Simulation summary

| Crystal | Space group | Functional | Remark | Mixing energy relative to ZrMoTe4 and ZrSnTe4 in the P21/m structure [meV per atom] |
|---|---|---|---|---|
| Zr2SnMoTe8 | P2/m | vdW-DF | not the ground state; doubtful: it includes the strain energy of another functional's geometry | 19.44 |